First-principles data

Calculations on Au4BC [P4/mmm, #123] with PBEsol (remark: without LO-TO splitting) yield a maximum zone-center phonon frequency (no LO-TO splitting) of 234 cm-1.